DFT results

Task: estimate the PBEsol result for InCu2Sr2 [Immm].
Answer: E_f -0.18 eV atom⁻¹

Task: estimate the r2SCAN result for ZnSr2F2 [I4/mmm].
Answer: E_f -2.51 eV atom⁻¹